{"compound": "rhombohedral MgSc₂O", "space_group": "No. 160", "method": "hybrid DFT (HSE06)", "lowest optical phonon at the zone centre (negative if imaginary) [cm⁻¹]": 114.5}
{"compound": "Ca4N2ClI", "space_group": "R-3m", "method": "hybrid DFT (HSE06)", "lowest optical phonon at the zone centre (negative if imaginary) [cm⁻¹]": 61.93}
{"compound": "Nb2Pt", "space_group": "I4/mcm", "system": "-0.8% biaxial strain in the (001) plane", "method": "PET-MAD-S 1.6 (machine-learned potential)", "lowest optical phonon at the zone centre (negative if imaginary) [cm⁻¹]": 91.94}
{"compound": "monoclinic Sn₃Pb₃S₂Se₄", "space_group": "No. 5", "method": "DFT (PBEsol)", "lowest optical phonon at the zone centre (negative if imaginary) [cm⁻¹]": 29.83}
{"compound": "orthorhombic MnCoIrSn", "space_group": "No. 47", "method": "MACE-MPA-0 (machine-learned potential)", "lowest optical phonon at the zone centre (negative if imaginary) [cm⁻¹]": 105.2}
{"compound": "orthorhombic RuGa₂", "space_group": "No. 70", "system": "pressure: 3 GPa", "method": "hybrid DFT (HSE06)", "lowest optical phonon at the zone centre (negative if imaginary) [cm⁻¹]": 81.01}
{"compound": "trigonal TiSnTaSe₆", "space_group": "No. 156", "method": "rVV10", "lowest optical phonon at the zone centre (negative if imaginary) [cm⁻¹]": 19.22}
{"compound": "monoclinic InGaS₂", "space_group": "No. 11", "system": "+2.4% biaxial strain in (010), no Poisson relaxation", "method": "DFT (LDA)", "lowest optical phonon at the zone centre (negative if imaginary) [cm⁻¹]": 36.39}
{"compound": "rhombohedral Cu₂PbGeCl₆", "space_group": "No. 148", "method": "hybrid DFT (HSE06)", "lowest optical phonon at the zone centre (negative if imaginary) [cm⁻¹]": -45.14}
{"compound": "tetragonal Sr₂Fe₂OS₂Br₂", "space_group": "No. 139", "method": "MACE-MPA-0 (machine-learned potential)", "lowest optical phonon at the zone centre (negative if imaginary) [cm⁻¹]": -120.9}
{"compound": "rhombohedral La₃FeBi", "space_group": "No. 160", "system": "-2% (0001) biaxial strain", "method": "MACE-MPA-0 (machine-learned potential)", "lowest optical phonon at the zone centre (negative if imaginary) [cm⁻¹]": 49.55}
{"compound": "rhombohedral AgCuF₆", "space_group": "No. 148", "system": "+2.4% (112̄0) biaxial strain", "method": "hybrid DFT (HSE06)", "lowest optical phonon at the zone centre (negative if imaginary) [cm⁻¹]": 102.3}
{"compound": "cubic Ba₂CdIn", "space_group": "No. 225", "system": "using the Ba₂ZnIn cell parameters", "method": "hybrid DFT (HSE06)", "lowest optical phonon at the zone centre (negative if imaginary) [cm⁻¹]": 52.45}
{"compound": "zinc-blende beryllium telluride", "system": "-0.75% strain applied along the [110] axis", "method": "DFT (PBEsol)", "lowest optical phonon at the zone centre (negative if imaginary) [cm⁻¹]": 473.8, "mean lattice thermal conductivity at 300 K [W/(m K)]": 85.46, "mean lattice thermal conductivity at 300 K with a single isotope of each element [W/(m K)]": 171.6}
{"compound": "orthorhombic MgCd₂ZnO₄", "space_group": "No. 38", "method": "PET-OMat-S (machine-learned potential)", "lowest optical phonon at the zone centre (negative if imaginary) [cm⁻¹]": 60.18, "mean lattice thermal conductivity at 300 K [W/(m K)]": 16.62, "mean lattice thermal conductivity at 300 K with a single isotope of each element [W/(m K)]": 17.57}
{"compound": "orthorhombic Sb₂Te₂Se", "space_group": "No. 71", "method": "DFT (r2SCAN)", "lowest optical phonon at the zone centre (negative if imaginary) [cm⁻¹]": -69.71}
{"compound": "tetragonal Nb₄Co₃Ir", "space_group": "No. 139", "system": "-4.5% strain applied along the [110] axis", "method": "DFT (r2SCAN)", "lowest optical phonon at the zone centre (negative if imaginary) [cm⁻¹]": 50.29}
{"compound": "rhombohedral HfNbMo₃", "space_group": "No. 160", "method": "DFT (PBEsol)", "lowest optical phonon at the zone centre (negative if imaginary) [cm⁻¹]": 157.1, "resistivity from phonons at 300 K (in the basal plane) [μΩ cm]": 9.724, "resistivity from phonons at 300 K (along c) [μΩ cm]": 11.53, "electron-phonon coupling constant λ": 0.352, "electrons' mean free path at 300 K [nm]": 9.275}
{"compound": "orthorhombic Mg₂ZnCdSn₂O₈", "space_group": "No. 44", "method": "DFT (r2SCAN)", "lowest optical phonon at the zone centre (negative if imaginary) [cm⁻¹]": 117.5}
{"compound": "tetragonal BaMnGa₂Ge", "space_group": "No. 123", "system": "+1.2% (100) biaxial strain", "method": "hybrid DFT (HSE06)", "lowest optical phonon at the zone centre (negative if imaginary) [cm⁻¹]": 104.8}
{"compound": "Rh2FeAl", "space_group": "P4/mmm", "method": "HSEsol", "lowest optical phonon at the zone centre (negative if imaginary) [cm⁻¹]": 157.2}
{"compound": "LaScNi4In2", "space_group": "P-6m2", "method": "DFT (PBEsol)", "lowest optical phonon at the zone centre (negative if imaginary) [cm⁻¹]": 68.25, "resistivity from phonons at 300 K (in the basal plane) [μΩ cm]": 21.45, "resistivity from phonons at 300 K (along c) [μΩ cm]": 47.19, "electron-phonon coupling constant λ": 0.346, "electrons' mean free path at 300 K [nm]": 5.326}
{"compound": "tetragonal LaAgZnGa₂", "space_group": "No. 119", "method": "PET-OMat-S (machine-learned potential)", "lowest optical phonon at the zone centre (negative if imaginary) [cm⁻¹]": 54.20}
{"compound": "monoclinic Rb₂BiSbO₄", "space_group": "No. 5", "system": "-3% strain applied along the [100] axis", "method": "DFT (r2SCAN)", "lowest optical phonon at the zone centre (negative if imaginary) [cm⁻¹]": 56.36, "mean electronic relative permittivity": 3.583, "long-wavelength refractive index (mean over directions)": 1.893}